[r²SCAN+rVV10] HgSeCl (P-1): computed least direct gap with spin-orbit coupling = 1.04 eV
[r²SCAN] BaIr4Se8 (C2/m): computed least direct gap with spin-orbit coupling = 1.12 eV
[r²SCAN] Rb3AgNp2O9 (P-3m1): computed least direct gap with spin-orbit coupling = 0.21 eV
[r²SCAN+rVV10] KAuSe3 (C2/c): computed least direct gap with spin-orbit coupling = 1.50 eV
[r²SCAN+rVV10] ReSbO2F8 (P21/c): computed least direct gap with spin-orbit coupling = 4.24 eV
[r²SCAN] BiZn2SbO6 (R3): computed least direct gap with spin-orbit coupling = 3.00 eV
[r²SCAN+rVV10] C22H34Cu2I2O4S4 (C2/m): computed least direct gap with spin-orbit coupling = 2.53 eV
[r²SCAN] Cs3NaRe6(CN)6S8 (Pmna): computed least direct gap with spin-orbit coupling = 2.20 eV